Simulation summary

Calculations on tris(dimethylamino)(methyl)silane adsorbed on methylated a-SiO2 slab modeling SiOCH, bearing 2.8 Si-CH3 groups and 1.4 OH groups per nm² (supercell area of 1.45 nm²) with ωB97M-V//r2SCAN+rVV10 (remark: not checked against measurements; one patch of a glass that a learned potential made; the slab may have a lower form) yield a molecular adsorption energy (negative if bound) of -0.90 eV.
With rev-vdW-DF2//r2SCAN+rVV10, we obtain for (cyclopentadienyl)tris(dimethylamido)hafnium adsorbed on a full inhibitor layer of trichloro(propyl)silane (bound by Si(nPr)Cl3 → SiC3H7Cl* + 2 Cl*; 1.3 per nm²) on bare Ru(0001) (1.57 nm² cell) (remark: not checked against measurements) a molecular adsorption energy (negative if bound) of -2.30 eV.
Calculations on ethanol adsorbed on clean copper (111) surface (supercell area of 0.88 nm²) with RPBE//r2SCAN+rVV10 (remark: not checked against measurements) yield a molecular adsorption energy (negative if bound) of 0.21 eV.
With rev-vdW-DF2//r2SCAN+rVV10, we obtain for bis(ethylcyclopentadienyl)ruthenium adsorbed on a full inhibitor layer of trichloro(propyl)silane (bound by Si(nPr)Cl3 → SiC3H7Cl2* + Cl*; 1.7 per nm²) on bare TiN(100) surface (supercell area of 1.78 nm²) (remark: not checked against measurements) a molecular adsorption energy (negative if bound) of -0.80 eV.
Calculations on (1,3-cyclohexadiene)(p-cymene)ruthenium adsorbed on AlN(0001), with NH2 on three in four of the top Al atoms and NH3 on the rest (1.00 nm² cell) with HSE06-D3(BJ)//r2SCAN+rVV10 (remark: not checked against measurements; crowded by its periodic images; the polar slab has an unscreened field) yield a molecular adsorption energy (negative if bound) of -0.95 eV.
Calculations on MoO2Cl2 adsorbed on a full inhibitor layer of N,N-dimethylaniline (bound by PhNMe2 → C8H10N* + ½ H2; 2.0 per nm²), less one molecule per cell, on clean molybdenum (110) surface (supercell area of 1.54 nm²) with r2SCAN+rVV10 (remark: not checked against measurements) yield a molecular adsorption energy (negative if bound) of -4.74 eV.
With optB88-vdW//r2SCAN+rVV10, we obtain for bis(tert-butylimido)bis(dimethylamido)molybdenum adsorbed on a full inhibitor layer of acetic acid (bound by AcOH → C2H3O2* + ½ H2; 7.4 per nm²), less one molecule per cell, on bare W(110) (1.48 nm² cell) (remark: not checked against measurements) a molecular adsorption energy (negative if bound) of -0.82 eV.
Calculations on SiCl4 adsorbed on amorphous Al2O3 with 7.2 OH/nm² (supercell area of 1.11 nm²) with ωB97M-V//r2SCAN+rVV10 (remark: not checked against measurements; includes a surface proton's move; one patch of a glass that a learned potential made; the slab has a lower form) yield a molecular adsorption energy (negative if bound) of -0.99 eV.